DFT results

## SrNiAl$_{2}$ [Cmcm], tin replacing aluminum, site fraction 1/16
DFT-r2SCAN results
unit-cell parameter a: 4.118 angstrom
lattice parameter b: 11.40 angstrom
unit cell dimension c: 7.173 angstrom
average nearest-neighbor distance at the 6-coordinate dopant site: 2.718 angstrom
relative change in volume per atom: 0.836 %

## In$_{7}$P$_{4}$As$_{3}$ [Cm]
DFT-r2SCAN results
unit-cell parameter a: 18.47 angstrom
lattice parameter b: 4.237 angstrom
unit cell dimension c: 10.38 angstrom
lattice angle β of the conventional cell: 112.0 °

## Sr$_{2}$Ag$_{3}$Zn [Fmmm]
DFT-r2SCAN results
unit-cell parameter a: 8.380 angstrom
lattice parameter b: 9.326 angstrom
unit cell dimension c: 16.18 angstrom

## RbNaTa2O6 [P4/mmm], Cs substituting for Rb, 1 in 4
DFT-r2SCAN results
unit-cell parameter a: 4.004 angstrom
unit cell dimension c: 7.998 angstrom
average nearest-neighbor distance at the 12-coordinate dopant site: 2.903 angstrom
relative change in volume per atom: 0.703 %

## SrBi$_{2}$SnO$_{6}$ [R3]
DFT-r2SCAN results
unit-cell parameter a: 6.001 angstrom
unit cell dimension c: 15.04 angstrom

## Heusler MnCo$_{2}$Ge, antimony replacing cobalt, site fraction 1/16
DFT-r2SCAN results
unit-cell parameter a: 5.780 angstrom
average nearest-neighbor distance at the 8-coordinate dopant site: 2.666 angstrom
relative change in volume per atom: 5.103 %

## Mn [P63/mmc]
DFT-PBEsol results
unit-cell parameter a: 2.453 angstrom
unit cell dimension c: 7.920 angstrom
density ρ: 8.842 g/cm3
average nearest-neighbour interatomic distance: 2.434 angstrom
smallest interatomic separation: 2.434 angstrom
observed: Mn (bcc): density = 7.43 g/cm³ (293 K)

## Hf$_{3}$V$_{2}$Se$_{9}$Te [P3m1], gallium replacing vanadium (next to 6 Se), site fraction 1/6
r²SCAN+D3(BJ) results
unit-cell parameter a: 3.696 angstrom
unit cell dimension c: 30.88 angstrom
average nearest-neighbor distance at the 6-coordinate dopant site: 2.838 angstrom
relative change in volume per atom: 1.859 %

## Ag$_{3}$ZnIn$_{3}$ [P6$_{3}$/mmc]
DFT-r2SCAN results
remark: doubtful: the k-mesh, or the interpolation on it, may be too coarse
unit-cell parameter a: 8.577 angstrom
unit cell dimension c: 4.476 angstrom

## Zn3Al2Te6 [R3]
DFT-r2SCAN results
unit-cell parameter a: 7.425 angstrom
unit cell dimension c: 21.00 angstrom

## Ga$_{5}$AlN$_{2}$As$_{4}$ [Cm], sulfur replacing nitrogen (site 1 of 2), site fraction 1/6
DFT-r2SCAN results
unit-cell parameter a: 16.14 angstrom
lattice parameter b: 3.819 angstrom
unit cell dimension c: 7.613 angstrom
average nearest-neighbor distance at the 4-coordinate dopant site: 2.473 angstrom
relative change in volume per atom: 3.658 %

## monoclinic lanthanum tantalate, tin replacing tantalum, Sn doping level: 25%
DFT-r2SCAN results
unit-cell parameter a: 7.692 angstrom
lattice parameter b: 5.581 angstrom
unit cell dimension c: 7.841 angstrom
average nearest-neighbor distance at the 6-coordinate dopant site: 2.060 angstrom
relative change in volume per atom: 0.816 %